{"compound": "monoclinic Cu₂SiSe₃", "space_group": "Cc, monoclinic", "system": "(13-1) surface", "method": "r²SCAN", "remark": "may be polar", "surface energy per unit area [J m-2]": 0.39}
{"compound": "tetragonal LuBa₂BO₂N₂", "space_group": "P4/mmm, tetragonal", "method": "r²SCAN", "mass per unit volume [g/cm^3]": 6.24, "decomposition energy (negative if stable) [meV atom⁻¹]": 6, "cohesive energy (E_coh) [eV/atom]": 5.97}
{"compound": "hexagonal Ti₆In₂N₇", "space_group": "P6₃/mmc, hexagonal", "method": "r²SCAN", "enthalpy of formation [eV/atom]": -1.55}
{"compound": "orthorhombic YSe₂", "space_group": "Immm, orthorhombic", "method": "r²SCAN", "enthalpy of formation [eV/atom]": -1.80}
{"compound": "hexagonal PdLaSe", "space_group": "P6₃/mmc, hexagonal", "system": "(10-12) surface", "method": "GGA-PBEsol", "work function φ [eV]": 3.09}
{"compound": "SrLaPrCo2ThO8", "space_group": "P4mm", "method": "HSE", "remark": "4f levels left out", "calculated electronic band gap [eV]": 2.85}
{"compound": "hexagonal Ga₂CuAgO₄", "space_group": "P-6m2, hexagonal", "system": "(21-30) surface", "method": "r²SCAN", "surface energy per unit area [J m-2]": 1.09}
{"compound": "monoclinic SrSeO₃", "space_group": "P2₁/m, monoclinic", "method": "G₀W₀@r2SCAN", "calculated Eg^G₀W₀ [eV]": 6.36}
{"compound": "triclinic Ca₃N₂", "space_group": "P-1, triclinic", "lab value": "Ca3N2 (α, anti-bixbyite, Ia-3): band gap = 1.55 eV", "method": "r²SCAN", "calculated electronic band gap [eV]": 0.66}
{"compound": "monoclinic Mo₇OsRb₈Sb₈O₄₈", "space_group": "Cm, monoclinic", "method": "HSEsol", "enthalpy of formation [eV/atom]": -1.78}
{"compound": "orthorhombic MoN", "space_group": "Pnma, orthorhombic", "system": "(011) surface, slab: large", "method": "r²SCAN", "CO adsorption energy (r2SCAN) [eV]": -1.25}
{"compound": "tetragonal Zn₂SiO₄", "space_group": "I-42d, tetragonal", "method": "G₀W₀@r2SCAN (with r2SCAN's spin-orbit coupling added)", "calculated smallest direct gap from G0W0 with spin-orbit coupling [eV]": 5.82, "calculated Eg,dir − Eg (G0W0+SOC) [eV]": 0.10}
{"compound": "orthorhombic Ni₂CoB₃", "space_group": "Cmcm, orthorhombic", "method": "r²SCAN", "cell volume per atom [A^3/atom]": 7.8}
{"compound": "orthorhombic Al₃ZnY₂", "space_group": "Fmmm, orthorhombic", "system": "(110) surface", "method": "r²SCAN", "surface energy per unit area [J m-2]": 1.27}
{"compound": "full-Heusler Co₂MnAs", "method": "r²SCAN", "enthalpy of formation [eV/atom]": -0.19}
{"compound": "ZrTaS4", "space_group": "P2/m", "method": "rev-vdW-DF2", "cell volume per atom [A^3/atom]": 20.6}
{"compound": "rhombohedral Sn₃Ca₄Te₇", "space_group": "R-3m, rhombohedral", "method": "r2SCAN+rVV10", "bulk modulus K [GPa]": 44}
{"compound": "monoclinic Ni₂Ca₃GeSi₃O₁₅", "space_group": "C2/c, monoclinic", "method": "r²SCAN", "enthalpy of formation [eV/atom]": -2.44}
{"compound": "orthorhombic SnAl₂O₅", "space_group": "Cmcm, orthorhombic", "method": "r²SCAN", "shear elastic modulus [GPa]": 86, "modulus of elasticity in tension [GPa]": 223}
{"compound": "tetragonal GdNaSi₂N₄", "space_group": "I-4, tetragonal", "method": "r²SCAN", "remark": "the magnetic order is undecided", "magnetic moment per atom [μB per atom]": 0.88}
{"compound": "tetragonal Zn₄Ba₄Ge₁₉", "space_group": "I-42m, tetragonal", "system": "(112) surface", "method": "r²SCAN", "surface energy per unit area [J m-2]": 0.78}
{"compound": "monoclinic SnGe₃Se₈O₂₄", "space_group": "P2₁/c, monoclinic", "system": "(201) surface", "method": "r2SCAN+rVV10", "remark": "perhaps lowered by a distortion", "surface energy per unit area [J m-2]": 1.04}
{"compound": "monoclinic FeCu₁₆Gd₇O₃₂", "space_group": "P2, monoclinic", "method": "r2SCAN+U", "shear elastic modulus [GPa]": 66, "modulus of elasticity in tension [GPa]": 175}
{"compound": "Fe(SO4)F", "space_group": "P4/n", "method": "r²SCAN", "mass per unit volume [g/cm^3]": 3.67, "decomposition energy (negative if stable) [meV atom⁻¹]": 11, "cohesive energy (E_coh) [eV/atom]": 4.55}
{"compound": "hexagonal Ni₇B₃", "space_group": "P6₃mc, hexagonal", "system": "slab: large", "method": "r²SCAN", "remark": "−1.16 eV on another face", "O adsorption energy (r2SCAN) [eV]": -0.85}
{"compound": "alacranite (As₈S₉)", "method": "HSE", "calculated min. direct gap [eV]": 2.40}
{"compound": "antifluorite Li₂O", "system": "ion: Li, by: vacancy, directions: 3", "method": "a search for hops corrected in HSE06 (with a learned potential, which alone relaxed some or all structures)", "activation energy for lithium migration in all three dimensions by the vacancy mechanism, calculated with HSE06 [eV]": 0.27}
{"compound": "hexagonal LaTeF", "space_group": "P6₃/mmc, hexagonal", "method": "HSE", "calculated min. direct gap [eV]": 1.62}
{"compound": "MgSn(BO3)2", "space_group": "R-3", "method": "HSE", "calculated min. direct gap [eV]": 6.00, "calculated band-gap energy (incl. SOC) [eV]": 5.90, "mass per unit volume [g/cm^3]": 4.51, "decomposition energy (negative if stable) [meV atom⁻¹]": -6}
{"compound": "tetragonal ZnAgNaGeO₄", "space_group": "I-4, tetragonal", "system": "V(O)", "method": "the study of a defect in HSE06 (with r2SCAN's lattice and size correction)", "donor level below the CBM (HSE06) [eV]": 1.67, "HSE06 energy separation between the deepest anion vacancy level and the nearer band edge [eV]": 0.80}
{"compound": "rhombohedral SnCd₃SF₆", "space_group": "R3m, rhombohedral", "method": "r²SCAN", "shear elastic modulus [GPa]": 28, "modulus of elasticity in tension [GPa]": 77}
{"compound": "tetragonal zircon VBiO₄", "space_group": "I4₁/amd, tetragonal", "lab value": "density = 6.25 g/cm³ (dreyerite, X-ray)", "method": "r2SCANh", "calculated min. direct gap [eV]": 3.60, "mass per unit volume [g/cm^3]": 6.31, "decomposition energy (negative if stable) [meV atom⁻¹]": -61}